Computed values

Q: What does r2SCAN+rVV10 give for AgZnPSe4 (space group I-4)?
A: The density is 5.31 g/cc and the E<sub>coh</sub> per atom is 3.07 eV per atom.

Q: What does r2SCAN+rVV10 give for rhombohedral Sb<sub>2</sub>TeSe<sub>2</sub> (space group R3m)?
A: The density is 6.03 g/cc, the ΔE vs. competing phases is 10 meV/atom and the E<sub>coh</sub> per atom is 2.91 eV per atom.

Task: estimate the r2SCAN+rVV10 result for tetragonal Sn<sub>2</sub>Ta<sub>5</sub>Ge (space group I4/mcm).
Answer: density 14.06 g/cc, E<sub>coh</sub> per atom 6.68 eV per atom and DOS at E<sub>F</sub> 0.444 per eV per atom

Q: What does r2SCAN+rVV10 give for orthorhombic NiWLi<sub>2</sub>Na<sub>4</sub>As<sub>4</sub> (space group I222)?
A: The density is 4.64 g/cc, the ΔE vs. competing phases is 1 meV/atom and the E<sub>coh</sub> per atom is 3.32 eV per atom.

Task: estimate the r²SCAN result for cubic neodymium zirconium oxide (Nd<sub>2</sub>Zr<sub>2</sub>O<sub>7</sub>) (space group Fd-3m).
Answer: density 6.30 g/cc and ΔE vs. competing phases -27 meV/atom
Experiment gives Nd2Zr2O7 (Fd-3m) a density of 6.34 g/cm³.

Task: estimate the r²SCAN result for LiGaMo4O8 (space group F-43m).
Answer: density 6.42 g/cc and E<sub>coh</sub> per atom 5.45 eV per atom

Q: What does r2SCAN+U give for monoclinic Cu<sub>5</sub>Ag<sub>3</sub>O<sub>4</sub> (space group C2/m)?
A: The density is 6.65 g/cc and the ΔE vs. competing phases is 101 meV/atom.

Q: What does r2SCANh give for PrFeO4 (space group P21/c)?
A: The density is 6.23 g/cc and the ΔE vs. competing phases is 145 meV/atom.

Q: What does r²SCAN give for orthorhombic Sc<sub>8</sub>O<sub>7</sub>N (space group Pmmm)?
A: The density is 4.57 g/cc, the ΔE vs. competing phases is 70 meV/atom, the E<sub>coh</sub> per atom is 6.59 eV per atom and the DOS at E<sub>F</sub> is 0.41 per eV per atom.

Q: What does r²SCAN give for K4Cd4W3MoTe8Cl12 (space group R3)?
A: The density is 4.90 g/cc, the ΔE vs. competing phases is 51 meV/atom and the E<sub>coh</sub> per atom is 3.32 eV per atom.

Task: estimate the r2SCAN+rVV10 result for vacancy-ordered double perovskite cesium hexaiodotellurate(IV).
Answer: density 4.81 g/cc, ΔE vs. competing phases -81 meV/atom and E<sub>coh</sub> per atom 2.37 eV per atom
Experiment gives Cs2TeI6 (Fm-3m) a density of 4.83 g/cm³ (K2PtCl6 type, calculated from X-ray cell, X-ray powder diffraction).

Q: What does r²SCAN give for monoclinic BaRb<sub>5</sub>CsSi<sub>8</sub>O<sub>20</sub> (space group Pc)?
A: The density is 3.59 g/cc, the ΔE vs. competing phases is 46 meV/atom and the E<sub>coh</sub> per atom is 5.66 eV per atom.

Q: What does r2SCAN+rVV10 give for anti-bixbyite trimagnesium diarsenide?
A: The density is 3.16 g/cc, the ΔE vs. competing phases is -205 meV/atom and the E<sub>coh</sub> per atom is 3.09 eV per atom.
Measurements on it find a density of 3.148 g/cm³ (Mn2O3 type).

Q: What does r2SCAN+rVV10 give for cubic InPo (space group Pm-3m)?
A: The density is 8.85 g/cc, the ΔE vs. competing phases is 259 meV/atom, the E<sub>coh</sub> per atom is 2.58 eV per atom and the DOS at E<sub>F</sub> is 0.67 per eV per atom.

Task: estimate the r²SCAN result for orthorhombic distrontium silicate (Sr<sub>2</sub>SiO<sub>4</sub>) (space group Pna2<sub>1</sub>).
Answer: density 4.53 g/cc, ΔE vs. competing phases -58 meV/atom and E<sub>coh</sub> per atom 6.08 eV per atom
Experimentally, Sr2SiO4 (phase not stated) has a density of 4.5 g/cm³.

Task: estimate the r2SCAN+rVV10 result for monoclinic Al<sub>2</sub>AgNaO<sub>4</sub> (space group P2<sub>1</sub>).
Answer: density 4.17 g/cc, ΔE vs. competing phases 54 meV/atom and E<sub>coh</sub> per atom 5.38 eV per atom

Task: estimate the r²SCAN result for cubic SnIr<sub>4</sub>Ti<sub>3</sub>HfSb<sub>3</sub> (space group P-43m).
Answer: density 11.04 g/cc, ΔE vs. competing phases 27 meV/atom, E<sub>coh</sub> per atom 5.87 eV per atom and DOS at E<sub>F</sub> 0.71 per eV per atom

Task: estimate the r²SCAN result for monoclinic scandium orthoborate (ScBO<sub>3</sub>) (space group C2/c).
Answer: density 3.64 g/cc, ΔE vs. competing phases 24 meV/atom and E<sub>coh</sub> per atom 7.00 eV per atom
Measurements on ScBO3 (calcite type, R-3c) find a density of 3.45 g/cm³.

Task: estimate the r2SCAN+D4 result for SbBrF2 (space group Pca21).
Answer: density 4.42 g/cc and ΔE vs. competing phases 29 meV/atom

Q: What does PBEsol give for monoclinic ReDy<sub>6</sub>O<sub>12</sub> (space group P2<sub>1</sub>/c)?
A: The density is 8.84 g/cc and the ΔE vs. competing phases is 29 meV/atom.

Q: What does r²SCAN give for orthorhombic YB<sub>2</sub>C<sub>4</sub> (space group Cmmm)?
A: The density is 3.70 g/cc, the ΔE vs. competing phases is 65 meV/atom, the E<sub>coh</sub> per atom is 7.02 eV per atom and the DOS at E<sub>F</sub> is 0.14 per eV per atom.

Task: estimate the r2SCAN+rVV10 result for Cd2PCl (space group I-42d).
Answer: density 4.43 g/cc, ΔE vs. competing phases 61 meV/atom and E<sub>coh</sub> per atom 2.45 eV per atom

Task: estimate the r²SCAN result for rhombohedral Ac<sub>4</sub>SbS<sub>3</sub> (space group R-3m).
Answer: density 7.55 g/cc, E<sub>coh</sub> per atom 5.26 eV per atom and DOS at E<sub>F</sub> 0.452 per eV per atom

Task: estimate the r2SCAN+rVV10 result for Tl5VO5 (space group P1) (no spin).
Answer: density 8.71 g/cc and E<sub>coh</sub> per atom 4.21 eV per atom